Simulation summary

Cl-terminated Si(100)-(2×1), one Cl per dimer atom, etch step (*Si)2(*SiCl)Si• + BCl3(g) → (*Si)2(*SiCl)SiCl + BCl2(g) (the dangling bond taking Cl from BCl3), 1.18 nm² slab cell; RPBE//r²SCAN+rVV10 (remark: not checked against measurements); adsorption energy before reaction (negative if bound): 0.14 eV; reaction energy (from the separated reactants to the separated products): 1.09 eV; reaction energy (from the separated reactants to the adsorbed products, before desorption): 1.20 eV; desorption energy of the gaseous product: -0.12 eV
α-quartz SiO2(0001) with 9.7 geminal silanols per nm², etch step (*O)2SiF2 + HF(g) → (*O)SiF3 + *OH (HF breaking the Si-O back bond), 1.44 nm² cell; RPBE//r²SCAN+rVV10 (remark: not checked against measurements); adsorption energy before reaction (negative if bound): -0.36 eV; reaction energy (from the separated reactants to the product): 0.28 eV; reaction energy (from the separated reactants to the product, at the best site found): 0.11 eV